Computed values

Formula, Space group, System, Method, Remark, Result
dimer-reconstructed Si(100)-(2×1) surface with each dimer atom capped by one H, -, "etch step (*Si)Si(OH)3 + H2O(g) + NH3(g) → *SiH + NH3(g) + Si(OH)4(g) (H2O breaking the last Si-Si back bond, with NH3 as the proton's relay; once the site has reacted with 2 H2O), 1.18 nm² surface cell", RPBE//r2SCAN+rVV10, not checked against measurements, "combined adsorption energy of the two reactant molecules before reaction (negative = exothermic) -0.45 eV; ΔE_rxn (separated reactants → separated products) -1.63 eV; ΔE from separated reactants to adsorbed products, prior to desorption -1.34 eV; total desorption energy of both volatile products -0.29 eV"
the gas-phase dissociation SnMe2(NMe2) → SnMe2 + NMe2, -, -, ωB97M-V//ωB97X-D3(BJ), not checked against measurements, ΔE_diss(0 K) 1.54 eV
splitting of SiH₂(GeH₃)-GeH₃ (model cluster for SiGe) at its Si–Ge bond by the HF₂⁻ anion together with the NH₄⁺ cation in aqueous medium, -, "with 3 extra water molecules treated explicitly, 1 mol L⁻¹ preassembled etchant, via an associative pathway", PBE0-D3(BJ)/SMD//B3LYP-D4, "this method missed its lab check; in ωB97M-V/SMD it lies below a neighboring minimum, so is no barrier from that side", "G_rel of the 4th TS (H transfer, 25 °C, zero at separated reactants) 83.7 kJ/mol"
pristine (1̄11) facet of m-ZrO₂, -, "C atom (bonded to 3 H and C; one of 2 alike) of intact adsorbed acetylacetone (enol), 0.75 nm⁻² coverage", PBEsol ΔSCF on r2SCAN+rVV10 geometries, "its lab check passed, but had no case like this; at best metastable, as a reacted form is lower", carbon 1s ionisation energy referred to the adsorbate-free surface's vacuum level after calibration against a single measured line 289.83 eV
cubic AlSc, Pm3̄m, interstitial O diffusion, PBEsol on rescaled r2SCAN geometries, not checked against measurements, migration barrier for 3D diffusion without ZPE correction 2.17 eV; energy barrier to diffusion in 3D with zero-point vibrational energy from r2SCAN 2.16 eV
"Ge-doped m-ZrO₂ (P21/c), 6.25 cat% Ge", -, "film constrained in plane to the (111) net of the polar phase, biaxially strained by +3%, own lowest-energy orientation, alloy modeled by one Zr₃₀Ge₂O₆₄ SQS", DFT-LDA, not checked against measurements, "min(apc, bpc, cpc) 4.941 Å; bpc (apc ≤ bpc ≤ cpc) 5.122 Å; longest pseudocubic lattice constant 5.287 Å"
"hydroxylated (111) surface of MgO bearing 13.1 bridging OH groups per nm², following replacement of 9.8 of these groups per nm² with chlorine", -, 0.92 nm² surface cell, r2SCAN+rVV10, "a rebuilt layer, which a real surface needn't reach; from a provisional projection; this coverage is unstable against its neighbours, or a lower structure was missed", "pre-modification mean ICOHP of the back bonds to O that survive, at surface Mg that becomes bonded to 1 added Cl -1.40 eV; post-modification mean ICOHP of surviving back bonds to O at surface Mg bonded to 1 added Cl -1.46 eV"
θ-Al2O3, C2/m, "vacancy of O, charge -1, spin 1/2, on the O site with 3 Al at a mean 1.79 Å, about Cs symmetry, nucleus: Al with 5 O at 1.89 to 2.07 Å, with the most spin", HSE06 hybrid DFT, the isotropic part lacks core polarization, isotropic hyperfine parameter a for ²⁷Al 790 MHz; ²⁷Al anisotropic hyperfine constant b (A∥ = a + 2b) 21.2 MHz